Simulation summary

Crystal	Space group	Case	Functional	Result
SmAsO4	I41/a	-1.2% uniaxial strain along [100]	DFT (PBEsol)	largest local spin magnetic moment μ_spin 4.960 μB; strain energy 0.268 meV per atom; uniaxial stress (tension positive) -1.282 GPa
Ag4PdCuSn2	Pm, No. 6	-	DFT (PBEsol)	formation energy from the elements -0.10 eV/atom
GeSiO4	Cmmm, No. 65	+1.6% isotropic strain within the (001) plane	DFT-LDA	V/N 8.7 A^3/atom
Sn3Ge5	P-43m, No. 215	-	DFT-LDA	V/N 25.9 A^3/atom
SmYAu2Bi4	P4mm	-	DFT (PBEsol)	density of states N(E) averaged over approximately E_F ± 0.2 eV 1.320 states/eV per atom; degree of spin polarisation around E_F 59.89 %; largest local spin magnetic moment μ_spin 5.429 μB
SnSi3O8	C2/m, No. 12	-	DFT-LDA	V/N 8.7 A^3/atom
CoCuAl2	R3m, No. 160	-	PET-OMat-S (machine-learned potential)	incompressibility 115 GPa
Cu4SnSiO8	P2/m, No. 10	+3% isotropic strain within the (001) plane	PET-OMat-S (machine-learned potential)	strain energy 13.61 meV per atom; average in-plane stress (σ_xx + σ_yy)/2 (tensile > 0) 6.604 GPa
Fe7Pt8Ni	Cmmm, No. 65	4 GPa	PET-OMat-S (machine-learned potential)	V/N 12.9 A^3/atom
PbTaCSn	R3m, No. 160	-	DFT-LDA	density of states N(E) averaged over approximately E_F ± 0.2 eV 0.588 states/eV per atom
SnSi3C4	P3m1	+3% biaxial strain in the (0001) plane	DFT (PBEsol)	static dielectric constant ε_0 11.8
Ca2TiSiO6	P4/mmm, No. 123	uniaxially strained by +0.5% along [110]	rigid-ion Morse (force field)	strain energy 0.235 meV per atom; uniaxial stress (tension positive) 1.419 GPa
Ta4Ru2C3N3	P-62m, No. 189	-1.5% isotropic strain within the (10-10) plane	DFT (PBEsol)	strain energy 10.84 meV per atom; average in-plane stress (σ_xx + σ_yy)/2 (tensile > 0) -11.12 GPa
Al2NP	R3m, No. 160	+1% [11-20] uniaxial strain, lateral dimensions fixed	PBE+D3(BJ)	strain energy 0.798 meV per atom; uniaxial stress (tension positive) 1.851 GPa
WSiC2	R3m	-	PBE+SOC	density of states N(E) averaged over approximately E_F ± 0.2 eV 0.372 states/eV per atom; average electron speed at the Fermi level 3.371 10⁵ m/s
LiBiHf2O6	P4/mmm	-	r2SCAN meta-GGA	V/N 13.5 A^3/atom